Simulation summary

Compound; Case; Method; Remark; Result
interstitial H near the nitrided SiO₂/4H-SiC(112̄0) interface; 4.9 Å into the amorphous SiO2 from interface 2, bonded to 1 O at charge +1, bonded to 1 Si at charge -1, Fermi level at the VBM of 4H-SiC, against H2 molecules; HSE; "one site in one model; not checked against measurements"; "formation energy (charge +1) -0.33 eV; formation energy (charge 0) 2.37 eV"
SiF_ad on the Si termination of tetragonal WSi₂(112) already bearing O adatoms at an areal density of 12.1 nm⁻²; A = 1.24 nm²; r2SCAN+rVV10//rev-vdW-DF2; "the same calculation in rev-vdW-DF2 missed its lab check on clean surfaces; the surface itself rearranges; the layer rearranges into a higher form than its reference, and a lower one may exist; an adsorbed state may be short-lived; may include a further rebuilding of the surface"; "formation energy (against HF(g), SiH4(g) and H2(g)) -1.14 eV; change in adsorption energy from the clean surface (positive if weaker) 0.26 eV"
oxygen at an interstitial site near the junction of monoclinic-phase ZrO₂(001) and amorphous SiO₂; 2.4 Å into the monoclinic ZrO2 from interface 1, bonded to 1 O at charge +2, bonded to 1 Si + 1 Zr at charge -2, Fermi level at the VBM of monoclinic ZrO2, against O2 molecules; r²SCAN; "one site in one model; the defect moves or rebonds away from this site; not checked against measurements"; "formation energy (charge +1) 0.31 eV; formation energy (charge 0) 0.75 eV; formation energy (charge -1) 2.35 eV; formation energy (charge -2) 3.69 eV"
Hf(NH₃)I₄ on Hf/N-terminated HfN(100); -; rev-vdW-DF2; this method missed its lab check; formation energy (against Hf(s), HI(g), NH3(g) and H2(g)) -10.77 eV
interstitial O near the interface of amorphous HfO2 on monolayer WS2; 3.7 Å into the amorphous HfO2 from interface 2, bonded to 2 Hf at charge 0, bonded to 4 Hf at charge -2, Fermi level at the VBM of monolayer WS2, against O2 molecules; r2SCAN+rVV10; "one site in one model; its depth differs with its charge; not checked against measurements"; formation energy (charge -1) 1.42 eV
O vacancy close to the o-Hf₀.₅Zr₀.₅O₂(100)/a-Al₂O₃ heterointerface; 4.2 Å into the amorphous Al2O3 from interface 1, at a site bonded to 3 Al, Fermi level at the VBM of orthorhombic Hf0.5Zr0.5O2, against O2 molecules; HSE; "one site in one model; not converged with the cell's size; a lower structure may be missing; not checked against measurements"; formation energy (charge +2) -0.89 eV
Al(CH3CH(CH2)CH3)Cp adsorbed on Al-terminated NiAl(100); -; optB88-vdW//rev-vdW-DF2; "the same calculation in rev-vdW-DF2 missed its lab check; an adsorbate's ring lies on the surface, and has nearly left its metal; some starts fell apart, so it may be short-lived"; formation energy (against Al(s), CH4(g) and H2(g)) 5.71 eV
interstitial O atom in the vicinity of the a-La₂O₃/a-SiO₂ interface; 3.2 Å from interface 1 inside amorphous La₂O₃, coordinated by 4 La + 1 O in the +2 charge state and by 4 La in the -2 state, Fermi level at the a-La₂O₃ valence-band maximum, isolated O₂ molecule as reference; HISS; "one site in one model; includes a wider rearrangement of the stack; the defect moves or rebonds away from this site; not converged with the cell's size; not checked against measurements"; "formation energy (charge +2) -4.10 eV; formation energy (charge +1) -1.46 eV; formation energy (charge 0) 0.02 eV"
an O vacancy near the interface of HfO2/SiO2 on Si(001); 2.3 Å into the amorphous SiO2 from interface 3, the second interface of SiO2 with HfO2, at a site bonded to 2 Si, Fermi level at the VBM of Si, against O2 molecules; HSE; "one site in one model; includes a wider rearrangement of the stack; not converged with the cell's size; not checked against measurements"; formation energy (charge +2) 5.68 eV
SiH3SiH2 adsorbed on Si-terminated NbSi2(10-12) precovered with 13.7 Si per nm²; 1.53 nm² cell; rev-vdW-DF2; "this method missed its lab check on clean surfaces; the layer has a lower arrangement that the search missed"; formation energy (against SiH4(g) and H2(g)) -0.81 eV
NH₂ coadsorbed with EtCp on Mo(110) (EtCp preadsorbed at 2.3 nm⁻²); A = 1.75 nm²; optB88-vdW//rev-vdW-DF2; the same calculation in rev-vdW-DF2 missed its lab check on clean surfaces; formation energy (against NH3(g) and H2(g)) -0.99 eV
Ga_Si near the Si₃N₄/Al₀.₂₅Ga₀.₇₅N polar-face interfaces; 4.0 Å into the amorphous Si3N4 from interface 1, the metal face, (0001), of Al0.25Ga0.75N against Si3N4, at a site bonded to 4 N, Fermi level at the VBM of Al0.25Ga0.75N, against α-Ga and Si; HISS; "one site in one model; its rebonding leaves an atom further out short of a bond; a hybrid's energy for a metal is a doubtful reference; not checked against measurements"; formation energy (charge +1) 2.76 eV
Al(N(CH₃)₂)(CH₃O) adsorbed on Al-terminated D0₂₃-ZrAl₃(110); -; RPBE//rev-vdW-DF2; the same calculation in rev-vdW-DF2 missed its lab check; formation energy (against Al(s), CH4(g), NH3(g), H2O(g) and H2(g)) 1.70 eV
interstitial H near the interface of SiO2 on Si(111); 2.0 Å into the amorphous SiO2 from interface 1, bonded to 1 O at charge +1, bonded to 1 Si at charge -1, Fermi level at the VBM of Si, against H2 molecules; r²SCAN; "one site in one model; not checked against measurements"; formation energy (charge +1) 0.91 eV
O adatom on Ir(211) precovered with 5.5 O atoms per nm²; A = 1.09 nm²; rev-vdW-DF2; this method missed its lab check on clean surfaces; "formation energy (against H2O(g) and H2(g)) 0.93 eV; change in adsorption energy from the clean surface (positive if weaker) 1.13 eV"
H_i near the interfaces of the Hf₀.₅Zr₀.₅O₂/SiO₂/Si(001) stack; 0.6 Å into the amorphous SiO2 from interface 2, the first interface of SiO2 with Hf0.5Zr0.5O2, bonded to 1 O at charge +1, bonded to 1 Hf at charge -1, Fermi level at the VBM of Si, against H2 molecules; r²SCAN; "one site in one model; not checked against measurements"; formation energy (charge +1) 0.09 eV
W vacancy near the interface of a-HfO₂ on single-layer WSe₂; 3.2 Å into the monolayer WSe2 from interface 1, at a site bonded to 6 Se, Fermi level at the VBM of monolayer WSe2, against bcc W; r2SCAN+rVV10; "one site in one model; the carrier is trapped on other atoms nearby; the defect moves or rebonds away from this site; not checked against measurements"; "formation energy (charge +1) 4.68 eV; formation energy (charge 0) 5.10 eV"
CHOH(ads) on Ni₂Al₃(101̄1) with Al termination; -; optB88-vdW//rev-vdW-DF2; the same calculation in rev-vdW-DF2 missed its lab check; formation energy (against CH4(g), H2O(g) and H2(g)) 0.90 eV
SiH₃SiHSiH₃ adsorbed on Si-terminated MnP-structured RhSi(011) (b < a < c) precovered with 8.8 Cl nm⁻²; A = 1.58 nm²; rev-vdW-DF2; "this method missed its lab check on clean surfaces; an adsorbed state may be short-lived"; formation energy (against SiH4(g) and H2(g)) -1.62 eV
O vacancy near the interface between amorphous SiO₂ and monolayer MoS₂, SiO₂ on top; within amorphous SiO₂ at 5.5 Å from interface 2, bonded neighbors of site: 2 Si, E_F − E_V(monolayer MoS₂) = 0, vs. molecular O₂; HSE06+D3(BJ); "one site in one model; not checked against measurements"; "formation energy (charge +1) 7.03 eV; formation energy (charge 0) 5.25 eV"
a Ga vacancy near the interface of HfO2 on GaN(0001); 4.2 Å into the GaN from interface 2, the N face, (000-1), of GaN against HfO2, at a site bonded to 4 N, Fermi level at the VBM of GaN, against α-Ga; r²SCAN; "one site in one model; not checked against measurements"; "formation energy (charge 0) 7.41 eV; formation energy (charge -1) 8.30 eV; formation energy (charge -2) 9.43 eV; formation energy (charge -3) 10.97 eV"
O₂ interstitial in amorphous In-Ga oxide with a cation ratio of In:Ga = 3:1; relative to O₂ gas with E_F at the conduction band minimum, for a void-adjacent site whose q = 0 configuration is triplet O₂ with neither O metal-bound; HSE06 (relaxed in HSE06); "a learned potential made the glass; not checked against measurements, and a related check on crystals missed; without dispersion; one site in one model"; "formation energy (charge 0) 1.62 eV; formation energy (charge -1) 1.17 eV; formation energy (charge -2) 0.95 eV"
N on O's site in amorphous In-Ga oxide (In:Ga = 1:5); at an O site originally bonded to Ga at 1.84 Å, Ga at 1.85 Å, Ga at 2.14 Å, Fermi level at the conduction band minimum, against ½N2 and ½O2; HSE06 (relaxed in HSE06); "a learned potential made the glass; not checked against measurements, and a related check on crystals missed; one site in one model"; "formation energy (charge +1) 5.44 eV; formation energy (charge 0) 4.37 eV; formation energy (charge -1) 3.69 eV"
SiCl3N(C(CH3)(NCH(CH3)2))(CH(CH3)2) adsorbed on Ni/Si-terminated NiSi(010) (axes b < a < c); -; RPBE//rev-vdW-DF2; "the same calculation in rev-vdW-DF2 missed its lab check; a lower, chelated state may have been missed; may include a sideways shift of the top layer, which this method favours"; formation energy (against CH4(g), NH3(g), SiH4(g), HCl(g) and H2(g)) 6.79 eV
interstitial O near the interface of amorphous HfO2 on amorphous InGaZnO4; 1.6 Å into the amorphous InGaZnO4 from interface 1, bonded to 1 In + 1 O + 1 Zn at charge 0, bonded to 1 Hf + 1 In + 1 Zn at charge -2, Fermi level at the VBM of amorphous InGaZnO4, against O2 molecules; HSE; "one site in one model; not checked against measurements"; "formation energy (charge 0) 0.77 eV; formation energy (charge -1) 3.15 eV"
SiH₂CH₃ on CoSi₂(111) with Si termination and an Co precoverage of 5.4 per nm²; A = 1.12 nm²; optB88-vdW//rev-vdW-DF2; the same calculation in rev-vdW-DF2 missed its lab check on clean surfaces; "formation energy (against CH4(g), SiH4(g) and H2(g)) -1.79 eV; change in adsorption energy from the clean surface (positive if weaker) -1.21 eV"
adsorbed CH₃N(C)CH₂C(CH₃)O on Ni(111); -; r2SCAN+rVV10//rev-vdW-DF2; the same calculation in rev-vdW-DF2 missed its lab check; formation energy (against CH4(g), NH3(g), H2O(g) and H2(g)) 5.34 eV
interstitial H near the interface of Al2O3 on Ge(001); 2.2 Å into the amorphous Al2O3 from interface 2, the lower (001) face of Ge against Al2O3, bonded to 1 O at charge +1, bonded to 1 O at charge -1, Fermi level at the VBM of Ge, against H2 molecules; HISS; "one site in one model; the H stays a proton, with its electrons on the stack's own atoms; not checked against measurements"; "formation energy (charge 0) 0.00 eV; formation energy (charge -1) 0.39 eV"
Sc(N(CH3)2)2 adsorbed on Sc/Si-terminated ScSi(010) (axes c < a < b); -; rev-vdW-DF2; this method missed its lab check; formation energy (against Sc(s), CH4(g), NH3(g) and H2(g)) 1.01 eV
CH₂CH₂OH(ads) on Ru(0001) with an initial acetylacetonate coverage of 2.5 per nm²; 1.59 nm² cell, acac: acetylacetonate; optB88-vdW//rev-vdW-DF2; the same calculation in rev-vdW-DF2 missed its lab check on clean surfaces; formation energy (against CH4(g), H2O(g) and H2(g)) 1.42 eV
O vacancy near the interface of amorphous Al₂O₃ on cubic bixbyite In₂O₃(001); 3.1 Å into the amorphous Al2O3 from interface 2, at a site bonded to 3 Al, Fermi level at the VBM of bixbyite In2O3, against O2 molecules; r²SCAN; "one site in one model; not converged with the cell's size; a lower structure may be missing; not checked against measurements"; formation energy (charge +2) 0.18 eV
interstitial C near the interface of Al2O3 on 4H-SiC(0001); 1.0 Å into the amorphous Al2O3 from interface 1, the Si face, (0001), of 4H-SiC against Al2O3, bonded to 1 O + 1 Si at charge +2, bonded to 1 Al + 1 H + 1 O + 1 Si at charge -2, Fermi level at the VBM of 4H-SiC, against graphite; HISS; "one site in one model; includes a wider rearrangement of the stack; not checked against measurements"; "formation energy (charge +2) 1.08 eV; formation energy (charge +1) 2.49 eV; formation energy (charge 0) 4.23 eV"